Computed values

Crystal & Symmetry & Method & Stiffness matrix element C33 [GPa] & Stiffness matrix element C44 [GPa] & Hill-averaged Poisson ratio & Longitudinal wave speed cL in a polycrystal [km s⁻¹] & Transverse elastic wave velocity in the polycrystal [km s⁻¹] & Elastic-constant Debye temperature TD [K] \\
\hline
NaYIn2Cl6 & R3 & PBEsol & 16.82 & 7.94 & 0.354 & 2.818 & 1.339 & 146.8 \\